We ran DFT (r2SCAN) on an O atom (bonded to 4 Zn; 2.58 Å from the defect) at interstitial H (charge -1; as a hydroxyl; nearest metals Zn at 2.4 Å, Zn at 2.5 Å, Zn at 2.6 Å, Zn at 2.6 Å and Zn at 2.8 Å) in amorphous gallium zinc oxide with an atomic Ga:Zn ratio of 1:5 (remark: not checked against measurements; a learned potential made the glass; it may ionize in a larger cell; metals trap two of the electrons, and in HSE06 such forms are almost never as stable as charge +1; includes a lasting rearrangement of the glass; without the cell's charged background, about 0.2 eV higher per unit of positive charge; with the core hole its sign may differ) and found that its initial-state O 1s binding-energy shift (relative to its element's mean in the defect-free film) is 0.47 eV and its initial-state O 1s binding-energy shift (relative to the same atom without the defect) is 0.40 eV.

When a C atom (bonded to H, O and C, and to 2 W of the surface) of intact adsorbed butanal on clean W(110) (coverage 0.88 per nm²) is calculated with RPBE ΔSCF on r²SCAN+rVV10 geometries (remark: its lab check passed, but had no case like this), the core-level C 1s binding energy (from the Fermi level, calibrated to one measured line) is 285.77 eV.